Computed values

Compound  Space group  System  Theory  Theoretical E_g (direct) [eV]
HfW2O8  P-3m1  +0.8% biaxial strain in the (0001) plane  mBEEF  4.162